* Ag₃(PO₄)₂ (P1): r2SCAN shifted to the HSE06 gap long-wavelength index of refraction 2.71, clamped-ion dielectric permittivity ε(∞) 7.33, real refractive index (589 nm) 2.60, zero-frequency electronic birefringence Δn(0) 0.508, optical anisotropy Δn (589 nm) 0.576, direct-transition absorption onset at α = 1 × 10⁴ cm⁻¹ 1.58 eV
* BaBi₂S₄ (P-6): r2SCAN+rVV10 shifted to the HSE06 gap long-wavelength index of refraction 3.05, clamped-ion dielectric permittivity ε(∞) 9.32, real refractive index (589 nm) 3.53, zero-frequency electronic birefringence Δn(0) 0.214, optical anisotropy Δn (589 nm) 0.434, direct-transition absorption onset at α = 1 × 10⁴ cm⁻¹ 1.93 eV
* AgGaCr4S8 (F-43m): r2SCAN shifted to the HSE06 gap long-wavelength index of refraction 2.93, clamped-ion dielectric permittivity ε(∞) 8.56, real refractive index (589 nm) 3.43, direct-transition absorption onset at α = 1 × 10⁴ cm⁻¹ 1.93 eV, calculated onset energy in excess of the band gap Eg 0.13 eV, direct-transition absorption onset at α = 10 × 10⁴ cm⁻¹ 2.50 eV
* CdGaCl4 (P-1): r2SCAN+rVV10 shifted to the HSE06 gap long-wavelength index of refraction 1.86, clamped-ion dielectric permittivity ε(∞) 3.45, real refractive index (589 nm) 1.91, zero-frequency electronic birefringence Δn(0) 0.099, optical anisotropy Δn (589 nm) 0.135, Abbe number 21
* C₅H₅ClCuN₃O₂ (P2₁/c): r2SCAN+rVV10 shifted to the HSE06 gap long-wavelength index of refraction 1.95, clamped-ion dielectric permittivity ε(∞) 3.81, real refractive index (589 nm) 2.11, zero-frequency electronic birefringence Δn(0) 0.466, optical anisotropy Δn (589 nm) 0.627, direct-transition absorption onset at α = 1 × 10⁴ cm⁻¹ 1.99 eV
* C6H8Cl2N2Pd (P2/c): r2SCAN+rVV10 shifted to the HSE06 gap long-wavelength index of refraction 1.81, clamped-ion dielectric permittivity ε(∞) 3.27, real refractive index (589 nm) 1.85, zero-frequency electronic birefringence Δn(0) 0.251, optical anisotropy Δn (589 nm) 0.274, Abbe number 29
* TlIn₂PaCl₈ (P2/m): r2SCAN+rVV10 shifted to the HSE06 gap long-wavelength index of refraction 2.00, clamped-ion dielectric permittivity ε(∞) 4.00, real refractive index (589 nm) 2.33, zero-frequency electronic birefringence Δn(0) 0.142, optical anisotropy Δn (589 nm) 0.574, direct-transition absorption onset at α = 1 × 10⁴ cm⁻¹ 2.06 eV
* AgBi₃Te₅ (C2/m): r2SCAN+rVV10 shifted to the HSE06 gap long-wavelength index of refraction 5.08, clamped-ion dielectric permittivity ε(∞) 25.8, real refractive index (589 nm) 5.53, zero-frequency electronic birefringence Δn(0) 0.370, optical anisotropy Δn (589 nm) 0.595, direct-transition absorption onset at α = 1 × 10⁴ cm⁻¹ 0.89 eV
* C6H12MnN8O4 (P-1): r2SCAN+rVV10 shifted to the HSE06 gap long-wavelength index of refraction 1.92, clamped-ion dielectric permittivity ε(∞) 3.68, real refractive index (589 nm) 2.34, zero-frequency electronic birefringence Δn(0) 0.505, optical anisotropy Δn (589 nm) 1.355, direct-transition absorption onset at α = 1 × 10⁴ cm⁻¹ 2.20 eV
* KScCl4 (Pbcn): r2SCAN+rVV10 shifted to the HSE06 gap long-wavelength index of refraction 1.67, clamped-ion dielectric permittivity ε(∞) 2.78, real refractive index (589 nm) 1.70, zero-frequency electronic birefringence Δn(0) 0.019, optical anisotropy Δn (589 nm) 0.022, Abbe number 34
* CaNb₂O₄ (Pbcm): r2SCAN shifted to the HSE06 gap long-wavelength index of refraction 2.72, clamped-ion dielectric permittivity ε(∞) 7.41, real refractive index (589 nm) 3.07, zero-frequency electronic birefringence Δn(0) 0.813, optical anisotropy Δn (589 nm) 1.207, direct-transition absorption onset at α = 1 × 10⁴ cm⁻¹ 2.44 eV
* CsRbFe2Se4 (C2): r2SCAN+rVV10 shifted to the HSE06 gap long-wavelength index of refraction 2.32, clamped-ion dielectric permittivity ε(∞) 5.40, real refractive index (589 nm) 2.65, zero-frequency electronic birefringence Δn(0) 0.264, optical anisotropy Δn (589 nm) 0.424, direct-transition absorption onset at α = 1 × 10⁴ cm⁻¹ 2.37 eV